Q: What does HSE06 on r²SCAN geometries give for an In atom (bonded to 6 O; 3.48 Å from the defect) at an O vacancy holding one H (charge -1; as H on metal; the missing O was bonded to 1 In, 1 Ga and 2 Zn; nearest metals Ga at 1.9 Å, Zn at 2.4 Å, Zn at 2.5 Å, In at 2.9 Å and Ga at 3.4 Å) in non-crystalline InGaZnO4 formed by cooling at 270 kelvin per picosecond (remark: such values missed their lab check, which had only other elements; a learned potential made the glass; it may ionize in a larger cell; metals trap two of the electrons, and in HSE06 such forms are almost never as stable as charge +1; the sign means little, as η is near 1)?
A: The quadrupole coupling C_Q of ¹¹⁵In is 163 MHz.

Q: What does r²SCAN+rVV10 give for a free-standing (001) slab of polar orthorhombic (Pca21) HfO2 with 4 cation layers (polar c axis, 26 Å² surface cell with 2 H2O adsorbed per face and 1 H⁺ moved from the P+ face to the P− face) (remark: not checked against measurements)?
A: The mean bond length in cation layer 1 (counted from the polarization's positive face) is 2.128 Å, the mean bond length in cation layer 2 (counted from the polarization's positive face) is 2.132 Å, the mean bond length in cation layer 3 (counted from the polarization's positive face) is 2.132 Å and the mean bond length in cation layer 4 (counted from the polarization's positive face) is 2.128 Å.

Q: What does PBEsol give for randomly distributed Ti vacancies in Al2Ti (Cmmm) (concentration 19% on the titanium sublattice, 6.2 per 100 sites overall)?
A: The density is 3.35 g/cm³ and the volume change from the perfect crystal with as many sites (uncertain by 0.5 points or more) is -1.3 %.

Task: estimate the HSE06 result for H_i in a-In-Ga-O (In:Ga = 1:1) (simulation cell of 180 atoms, sample ID 6) (remark: a learned potential made the glass; the activation energy is too high, to judge by measurements).
Answer: long-range migration barrier from the deepest site (charge +1) 1.50 eV

Task: estimate the LAK with a full core hole on r²SCAN geometries result for an O atom (neighbours In at 2.02 Å (which has 5 O), In at 2.06 Å (6 O), In at 2.09 Å (6 O)) in amorphous In-Ga-Zn oxide (In:Ga:Zn = 3:1:1) (defect-free, quenched sample 4, 1 eV broadening, energy scale calibrated to ZnO's measured peak) (remark: not checked against measurements; a learned potential made the glass).
Answer: peak cross-section of the O K-edge absorption (1st of 4 peaks) 0.98 Mb, peak cross-section of the O K-edge absorption (2nd of 4 peaks) 0.48 Mb, peak cross-section of the O K-edge absorption (3rd of 4 peaks) 0.58 Mb and peak cross-section of the O K-edge absorption (4th of 4 peaks) 0.45 Mb

Q: What does ωB97M-V//ωB97X-D3(BJ) give for the gas-phase dissociation SiCl3(OiPr)⁻ → SiCl2(OiPr)⁻ + Cl (remark: not checked against measurements)?
A: The dissociation energy at 0 K is 2.52 eV.

Q: What does ωB97M-V//ωB97X-D3(BJ) give for the gas-phase dissociation BHEt2⁺ → BHEt + C2H5⁺ (remark: not checked against measurements)?
A: The dissociation energy at 0 K is 2.77 eV.

Task: estimate the r²SCAN + Boltzmann transport with a constant mean free path result for SrNb4O6 (P4/mmm) (relaxed using the r2SCAN functional) (remark: not checked against measurements).
Answer: transverse orbital magnetoresistance Δρ/ρ (averaged over three axes, with field times mean free path at 100 T nm) 2.1 %, transverse orbital magnetoresistance Δρ/ρ (averaged over three axes, with field times mean free path at 1000 T nm) 93 %, longitudinal orbital magnetoresistance Δρ/ρ (averaged over three axes, with field times mean free path at 100 T nm) 1.4 % and longitudinal orbital magnetoresistance Δρ/ρ (averaged over three axes, with field times mean free path at 1000 T nm) 20 %